First-principles data

diamond cubic Si [Fd-3m], Ta on Si's site, charge 0, spin 1/2, about D2d symmetry, nucleus: Si with 4 Si at 2.36 Å, 8.04 Å from the atom with the most spin, mean of 8 alike
functional: DD-PBE0 on HSE06 geometries
net spin within the atom's Voronoi cell: 0.001 electrons

a-InGaZnO (In:Ga:Zn = 1:1:2), O atom (bonded to 1 In, 1 Ga and 2 Zn; 2.55 Å from the defect) at an O vacancy (charge 0; the missing O was bonded to 1 In, 1 Ga and 2 Zn; nearest metals Zn at 1.6 Å, Zn at 1.7 Å, In at 2.1 Å, Ga at 2.9 Å and Ga at 3.7 Å)
functional: DFT-r2SCAN
remark: not checked against measurements; a learned potential made the glass; includes a lasting rearrangement of the glass; with the core hole its sign may differ
initial-state ΔBE(O 1s) vs. the O mean in the defect-free film: -0.01 eV
initial-state O 1s core-level binding energy shift relative to the same atom in the defect-free structure: 0.24 eV

the Σ51 (551)[1-10] symmetric tilt grain boundary in rock-salt TaC
functional: DFT-r2SCAN
distance from the center of the largest interstitial hole to the nearest nucleus: 2.12 angstrom

magnesium oxide (MgO) [Fm-3m, #225], fully relaxed (111)[1-10] shear deformation
functional: DFT-r2SCAN
remark: this method missed its lab check; in r2SCAN an instability sets in before the peak
τ_ideal (true shear stress, first peak): 19.2 GPa
ratio of ideal shear strength to shear modulus: 0.155

interstitial N atom beneath the W(110) surface, 1.8 × 10¹⁴ N atoms/cm², most stable position down to a depth of 2.15 Å
functional: rev-vdW-DF2
ν_min(N) (lowest of 3 modes, fixed host): 355 cm⁻¹
vibrational wavenumber of N in the frozen host (intermediate mode of three): 402 cm⁻¹
N vibrational frequency (highest of three modes, frozen lattice): 781 cm⁻¹

a-InGaZnO (In:Ga:Zn = 4:2:3), Zn atom (bonded to 5 O at 2.03 to 2.13 Å), defect-free quenched configuration #2
functional: HSE06 on r2SCAN geometries
remark: such values missed their lab check; a learned potential made the glass
⁶⁷Zn quadrupolar coupling constant C_Q: 6.2 MHz

reaction cyclo[C(CH(CH)(CH2))CCHC(CH3)(O)CCH]* → CH3C(O)CCHC(CCH)CH(CH)CH2* on Ru(10-15)
functional: harmonic transition-state theory on rev-vdW-DF2
remark: this method missed its lab check on barriers
log10 of the forward rate constant in s⁻¹ at 200 °C: 3.2
log10 of the forward rate constant in s⁻¹ at 300 °C: 5.1
log10 of the forward rate constant in s⁻¹ at 400 °C: 6.4
log10(k_−1/s⁻¹), reverse step, T = 300 °C: -0.8

gaseous HfCl3(OtBu), name: (tert-butoxo)trichlorohafnium
functional: B2GP-PLYP-D3(BJ)//ωB97X-D3(BJ)
remark: not checked against measurements
vertical ionization energy: 10.95 eV
adiabatic ionization energy: 9.97 eV
AEA: 0.51 eV
anion vertical electron detachment energy (VEDE): 1.91 eV